Simulation summary

Compound  Space group  System  Theory  Remark  Result
Ti3MoCN  Imm2  +3% uniaxial strain along [010], other dimensions held  r2SCAN  -  mean nearest-neighbour distance 2.038 angstrom; shortest N–neighbor distance in the first coordination shell 2.044 angstrom; maximum first-shell bond length around nitrogen 2.193 angstrom
rhombohedral ordered Sn₀.₅Ge₀.₅Se₀.₅Te₀.₅  R3m  +3% biaxial strain in the (0001) plane, other dimensions held  PBEsol  -  mean nearest-neighbour distance 2.884 angstrom; shortest Ge–neighbor distance in the first coordination shell 2.889 angstrom; maximum first-shell bond length around germanium 3.071 angstrom
orthorhombic bismuth vanadate  Cmmm  on the lattice of BiNbO4  PBE  -  mean nearest-neighbour distance 2.011 angstrom; average V-site bond length (6 nearest neighbors) 1.980 angstrom
ordered SnNCl₀.₅Br₀.₅  -  two-dimensional crystal  PBE  -  mean nearest-neighbour distance 2.388 angstrom; thickness excluding van der Waals radii 6.897 angstrom; unit-cell edge length a 3.595 angstrom; average Sn-site bond length (4 nearest neighbors) 2.198 angstrom
rhombohedral ordered InP₀.₂Sb₀.₈  R3m  +2.25% shear strain between [0001] and [1-100]  PBE  -  mean nearest-neighbour distance 2.779 angstrom; shortest P–neighbor distance in the first coordination shell 2.591 angstrom; maximum first-shell bond length around phosphorus 2.753 angstrom
tetragonal tungsten dioxide  P4₂/mnm  on the lattice of MnO2  PBE  -  mean nearest-neighbour distance 1.843 angstrom; average W-site bond length (6 nearest neighbors) 1.903 angstrom
tetragonal Ba2 Nb1 O6 Sn1  I4/m  on the lattice of Sr2NbSnO6  r2SCAN  -  mean nearest-neighbour distance 2.204 angstrom; average Ba-site bond length (8 nearest neighbors) 2.883 angstrom
Sn3CdO4  Amm2  on the lattice of Sn3ZnO4  PBE+D3(BJ)  -  mean nearest-neighbour distance 2.191 angstrom; average Cd-site bond length (4 nearest neighbors) 2.279 angstrom
titanium diselenide  -  two-dimensional crystal, -0.5% biaxial strain in its plane  PBE  -  mean nearest-neighbour distance 2.562 angstrom; thickness excluding van der Waals radii 3.118 angstrom; shortest Ti–neighbor distance in the first coordination shell 2.562 angstrom; maximum first-shell bond length around titanium 2.562 angstrom
Ba2TiMnSb4  I-4m2  +2.25% shear strain between [110] and [001]  PBE  doubtful  mean nearest-neighbour distance 3.045 angstrom; shortest Sb–neighbor distance in the first coordination shell 2.754 angstrom; maximum first-shell bond length around antimony 3.156 angstrom
AgAl  P-6m2  +2% biaxial strain in the (0001) plane, other dimensions held  PBEsol  -  mean nearest-neighbour distance 2.787 angstrom; shortest Al–neighbor distance in the first coordination shell 2.787 angstrom; maximum first-shell bond length around aluminum 2.977 angstrom
WC-type niobium nitride  -  -2.4% biaxial strain in the (0001) plane, other dimensions held  PBE  -  mean nearest-neighbour distance 2.204 angstrom; shortest Nb–neighbor distance in the first coordination shell 2.204 angstrom; maximum first-shell bond length around niobium 2.204 angstrom